DFT results

LDA predicts that a sheet of WSSe (P-3m1) (3 layers) (remark: doubtful) has an E_vac − E_VBM of 5.2 eV. MS2 predicts that the (100) surface plane of BaCuTeF (P4/nmm) (slab thickness = 8.6 Å) has an E_vac − E_VBM of 3.2 eV. r²SCAN gives the (010) surface plane of Sn₂Sb₂Se₅ (Cm) (slab thickness = 8.9 Å) an E_vac − E_VBM of 4.8 eV. GGA-PBEsol gives the (010) surface plane of SnSi₂Ge₃ (Imm2) (d_slab = 18.2 Å, hydrogen termination) an E_vac − E_VBM of 4.1 eV. revPBE gives the (100) surface plane of TiO₂-II (Pbcn) (slab thickness = 9.1 Å) an E_vac − E_VBM of 7.6 eV. When TiO2 (anatase, I41/amd) is measured, the ionisation energy is 7.3 eV (valence band maximum relative to vacuum). revPBE gives a freestanding sheet of 1T-HfS₂ (P3̄m1) (2 ML) an E_vac − E_VBM of 6.3 eV. GGA-PBE predicts that the (0001) surface of AgCu3O2 (R-3m) (6.2 Å film) has an E_vac − E_VBM of 5.4 eV. LDA gives the (010) surface of In2AlPAs2 (Cm) (8.2 Å film) an E_vac − E_VBM of 5.4 eV.